Computed values

## gaseous Mg(SiMe3)2, name: bis(trimethylsilyl)magnesium
ωB97M-V//ωB97X-D3(BJ) results
contribution of silicon 3p atomic orbitals to the molecular orbital that loses an electron on vertical ionization: 61 %
contribution of silicon 3s atomic orbitals to the molecular orbital that loses an electron on vertical ionization: 12 %
contribution of hydrogen 1s atomic orbitals to the molecular orbital that loses an electron on vertical ionization: 10 %
contribution of carbon 2p atomic orbitals to the molecular orbital that loses an electron on vertical ionization: 8 %
portion of the vertically ionised orbital falling outside the shells occupied in the free atoms: 7 %
root-mean-square radius of the orbital emptied on vertical ionisation: 2.7 Å